According to r²SCAN, CsAgTe (P63/mmc) has a density ρ of 5.39 g/cm3, a decomposition energy ΔEd (compound minus competing phases) of -47 meV atom⁻¹ and a cohesive energy of 2.73 eV atom⁻¹.
According to GGA-PBEsol, CaLuRh4 (F-43m) has a density ρ of 10.25 g/cm3 and a D(EF) of 0.69 per eV per atom.
According to r²SCAN, rhodium disulfide (Pa-3) has a density ρ of 5.87 g/cm3, a decomposition energy ΔEd (compound minus competing phases) of 91 meV atom⁻¹, a cohesive energy of 4.26 eV atom⁻¹ and a D(EF) of 0.55 per eV per atom.
According to r²SCAN, CeZr2N4 (R-3m) has a density ρ of 6.79 g/cm3, a decomposition energy ΔEd (compound minus competing phases) of 41 meV atom⁻¹ and a cohesive energy of 6.65 eV atom⁻¹.
At the r²SCAN level, Ti2WGe2 (P4/mbm) shows a density ρ of 9.12 g/cm3, a decomposition energy ΔEd (compound minus competing phases) of 19 meV atom⁻¹, a cohesive energy of 5.53 eV atom⁻¹ and a D(EF) of 0.31 per eV per atom.
According to GGA-PBE, Sr3Mg2Cu2P4 (P-3m1) has a density ρ of 3.85 g/cm3, a decomposition energy ΔEd (compound minus competing phases) of 9 meV atom⁻¹ and a cohesive energy of 3.52 eV atom⁻¹.
According to r²SCAN, Ba6P2NCl3 (C2/m) has a density ρ of 4.22 g/cm3, a decomposition energy ΔEd (compound minus competing phases) of 35 meV atom⁻¹ and a cohesive energy of 4.12 eV atom⁻¹.
At the r²SCAN level, PtCuBe5 (P-6m2) shows a density ρ of 7.54 g/cm3, a cohesive energy of 4.32 eV atom⁻¹ and a D(EF) of 0.11 per eV per atom.
According to r²SCAN, CsAuF2 (P4/mmm) has a density ρ of 6.14 g/cm3, a decomposition energy ΔEd (compound minus competing phases) of 80 meV atom⁻¹ and a cohesive energy of 3.32 eV atom⁻¹.
In the lab, KTaO3 (Pm-3m) shows a density of 7.012 g/cm³ (cubic perovskite). According to r2SCAN+rVV10, cubic perovskite potassium tantalate has a density ρ of 7.05 g/cm3, a decomposition energy ΔEd (compound minus competing phases) of -96 meV atom⁻¹ and a cohesive energy of 6.55 eV atom⁻¹.
At the r²SCAN level, double perovskite Cs2KInF6 shows a density ρ of 4.46 g/cm3, a decomposition energy ΔEd (compound minus competing phases) of -39 meV atom⁻¹ and a cohesive energy of 4.01 eV atom⁻¹.
At the r²SCAN level, Li7P2Cl (R3m) shows a density ρ of 1.47 g/cm3 and a cohesive energy of 2.92 eV atom⁻¹.
According to r²SCAN, LiYH2O (P4/mbm) has a density ρ of 4.15 g/cm3, a decomposition energy ΔEd (compound minus competing phases) of 131 meV atom⁻¹ and a cohesive energy of 4.20 eV atom⁻¹.
In the lab, Th2Se5 (P42/nmc) shows a density of 8.21 g/cm³ (tetragonal, directly measured, not X-ray). At the rev-vdW-DF2 level, Th2Se5 (P42/nmc) shows a density ρ of 8.37 g/cm3, a decomposition energy ΔEd (compound minus competing phases) of -64 meV atom⁻¹ and a D(EF) of 0.09 per eV per atom.
At the r2SCAN+rVV10 level, thallium selenite (Cm) shows a density ρ of 7.58 g/cm3 and a cohesive energy of 3.59 eV atom⁻¹.
According to r2SCAN+rVV10, ordered HgTe0.5S0.5 (I-42d) has a density ρ of 7.80 g/cm3, a decomposition energy ΔEd (compound minus competing phases) of 35 meV atom⁻¹, a cohesive energy of 1.93 eV atom⁻¹ and a D(EF) of 0.00 per eV per atom.
According to r²SCAN, Na8Pd3As (P3m1) (non-spin-polarized) has a density ρ of 2.89 g/cm3, a cohesive energy of 2.15 eV atom⁻¹ and a D(EF) of 0.651 per eV per atom.
At the r2SCAN+rVV10 level, ZnZr(BO3)2 (R-3) shows a density ρ of 4.63 g/cm3, a decomposition energy ΔEd (compound minus competing phases) of 51 meV atom⁻¹ and a cohesive energy of 6.51 eV atom⁻¹.
According to r2SCAN+rVV10, AlB2P3O12 (Cc) has a density ρ of 2.17 g/cm3, a decomposition energy ΔEd (compound minus competing phases) of 54 meV atom⁻¹ and a cohesive energy of 5.99 eV atom⁻¹.
According to r²SCAN, Li2PbSn (I4/mmm) has a density ρ of 6.46 g/cm3, a decomposition energy ΔEd (compound minus competing phases) of 21 meV atom⁻¹, a cohesive energy of 2.61 eV atom⁻¹ and a D(EF) of 0.33 per eV per atom.
According to r²SCAN, ordered Hf0.9Zr0.1 (P-6m2) has a density ρ of 12.54 g/cm3, a decomposition energy ΔEd (compound minus competing phases) of 6 meV atom⁻¹, a cohesive energy of 6.29 eV atom⁻¹ and a D(EF) of 0.63 per eV per atom.
According to r²SCAN, SrSnBi2 (P4/mmm) has a density ρ of 8.31 g/cm3, a decomposition energy ΔEd (compound minus competing phases) of 105 meV atom⁻¹, a cohesive energy of 2.83 eV atom⁻¹ and a D(EF) of 0.58 per eV per atom.
Measurements on CuGaSe2 (I-42d) find a density of 5.56 g/cm³ (chalcopyrite) and a cohesive energy of 3.456 eV per atom (mass spectrometry). At the r²SCAN level, chalcopyrite copper gallium diselenide shows a density ρ of 5.54 g/cm3, a decomposition energy ΔEd (compound minus competing phases) of -42 meV atom⁻¹ and a cohesive energy of 3.52 eV atom⁻¹.
In the lab, BiSeI (Pnma) shows a density of 7.16 g/cm³ (298 K, X-ray). At the r2SCAN+rVV10 level, bismuth selenoiodide (Pnma) shows a density ρ of 6.51 g/cm3, a decomposition energy ΔEd (compound minus competing phases) of 13 meV atom⁻¹ and a cohesive energy of 2.71 eV atom⁻¹.